- hexagonal intermetallic PaPt₂Ga (#194): r2SCAN crystallographic density Dx 15.14 g/cm3, cohesive energy 6.15 eV atom⁻¹, DOS(EF) 0.68 per eV per atom
- tetragonal Ba₂TiMoO₆ (barium titanium molybdenum oxide) (#123): r2SCAN crystallographic density Dx 6.54 g/cm3, E_hull (compound itself excluded from the hull) 5 meV/atom, cohesive energy 6.16 eV atom⁻¹, DOS(EF) 0.20 per eV per atom
- rhombohedral CaPt₅Sb (calcium platinum antimonide) (#166): r2SCAN crystallographic density Dx 14.77 g/cm3, E_hull (compound itself excluded from the hull) 58 meV/atom, cohesive energy 5.28 eV atom⁻¹, DOS(EF) 0.70 per eV per atom
- monoclinic Cu2GeS3 (Cc): r²SCAN+rVV10 crystallographic density Dx 4.54 g/cm3, E_hull (compound itself excluded from the hull) 8 meV/atom, cohesive energy 4.01 eV atom⁻¹; vs experimental value: density = 4.36 g/cm³
- monoclinic Cs₂NaMnO₄ (cesium sodium manganese oxide) (#11): r²SCAN+U crystallographic density Dx 4.44 g/cm3, E_hull (compound itself excluded from the hull) -35 meV/atom
- tetragonal Mn₂HF₃ (#113): r²SCAN+U crystallographic density Dx 3.71 g/cm3, E_hull (compound itself excluded from the hull) 33 meV/atom
- rhombohedral NaScC₂O₆ (#148), treated as non-magnetic: r2SCAN crystallographic density Dx 2.83 g/cm3, cohesive energy 5.98 eV atom⁻¹
- tetragonal TiFeAs (titanium iron arsenide) (#129), treated as non-magnetic: r2SCAN crystallographic density Dx 7.19 g/cm3, cohesive energy 4.61 eV atom⁻¹, DOS(EF) 0.926 per eV per atom
- CaSb2 (P21/m): r2SCAN crystallographic density Dx 5.34 g/cm3, E_hull (compound itself excluded from the hull) 11 meV/atom, cohesive energy 3.11 eV atom⁻¹, DOS(EF) 0.09 per eV per atom
- V3O5 (Cmcm): r2SCAN crystallographic density Dx 4.39 g/cm3, E_hull (compound itself excluded from the hull) 21 meV/atom, cohesive energy 6.18 eV atom⁻¹, DOS(EF) 0.24 per eV per atom; vs experimental value: V3O5 (Magnéli phase, P2/c): density = 4.76 g/cm³
- orthorhombic AlTlSiO₄ (#62): r2SCAN crystallographic density Dx 5.10 g/cm3, E_hull (compound itself excluded from the hull) -35 meV/atom, cohesive energy 5.81 eV atom⁻¹
- rhombohedral Sr₃SnSe₄ (strontium tin selenide) (#160): r²SCAN+rVV10 crystallographic density Dx 4.81 g/cm3, E_hull (compound itself excluded from the hull) 4 meV/atom, cohesive energy 4.42 eV atom⁻¹
- orthorhombic Sr₃Al₂Si₂ (strontium aluminum silicide) (#71): PBE crystallographic density Dx 3.16 g/cm3, E_hull (compound itself excluded from the hull) -29 meV/atom, cohesive energy 3.38 eV atom⁻¹, DOS(EF) 0.30 per eV per atom
- rhombohedral La₂GeICl (#160): r²SCAN+D4 crystallographic density Dx 4.94 g/cm3, E_hull (compound itself excluded from the hull) 3 meV/atom
- Li2ZnSiO4 (I-42m): r2SCAN crystallographic density Dx 3.56 g/cm3, cohesive energy 5.06 eV atom⁻¹
- tetragonal LaCoGe (lanthanum cobalt germanide) (#129), treated as non-magnetic: r2SCAN crystallographic density Dx 7.25 g/cm3, cohesive energy 4.72 eV atom⁻¹, DOS(EF) 0.732 per eV per atom